Simulation summary

When H_i near the a-HfO$_2$/a-In$_2$O$_3$ interface (5.4 Å deep in the amorphous HfO$_2$ measured from interface #2, number of bonds: 1 to O for charge +1 e, 2 to Hf for charge -1 e) is calculated with HISS (remark: one site in one model; shallow levels aren't counted), the charge state stable throughout the band gap of amorphous In$_2$O$_3$ is 1 e.